With r2SCAN, we obtain for Ba2Sb (I4/mmm) a volume of 43.6 Å³/atom.

With r²SCAN+rVV10, we obtain for Rb2Pb2S3 (C2/c) a formation energy of -0.96 eV/atom.